Simulation summary

When strontium lanthanum scandium arsenide (Sr$_{3}$LaScAs$_{4}$) (Pnma) is calculated with DFT (r2SCAN), the density is 4.45 g/cm³ and the cohesive energy is 4.22 eV/atom.
When magnesium gallium molybdenum sulfide (MgGa$_{2}$MoS$_{6}$) (C2/c) is calculated with DFT (r2SCAN), the density is 3.68 g/cm³ and the cohesive energy is 3.94 eV/atom.
When In$_{2}$GeSe$_{5}$ (Cmce) is calculated with r²SCAN+rVV10, the density is 5.14 g/cm³, the energy above competing phases is 7 meV/atom and the cohesive energy is 3.39 eV/atom.
We ran DFT (r2SCAN) on barium indium zirconium nitride (BaIn$_{2}$ZrN$_{4}$) (I$\bar{4}$2m) and found that its density is 6.24 g/cm³ and its cohesive energy is 4.58 eV/atom.
When scandium titanium manganese germanide (ScTiMn$_{3}$Ge) (P6$_{3}$mc) is calculated with DFT-PBEsol, the density is 6.86 g/cm³, the energy above competing phases is 93 meV/atom and the states at Fermi level is 0.80 per eV per atom.
We ran DFT (r2SCAN) on bismuth manganese oxide (Bi$_{5}$Mn$_{7}$O$_{18}$) (P$\bar{1}$) and found that its density is 7.44 g/cm³, its energy above competing phases is 90 meV/atom and its cohesive energy is 4.53 eV/atom.
When Mo$_{3}$Fe$_{2}$SiC (Fd$\bar{3}$m) is calculated with DFT (r2SCAN), the density is 8.49 g/cm³, the energy above competing phases is -54 meV/atom, the cohesive energy is 5.77 eV/atom and the states at Fermi level is 0.32 per eV per atom.
When Pd$_{7}$In$_{5}$ intermetallic (P$\bar{1}$) is calculated with DFT (r2SCAN), the density is 10.73 g/cm³, the cohesive energy is 3.95 eV/atom and the states at Fermi level is 0.361 per eV per atom.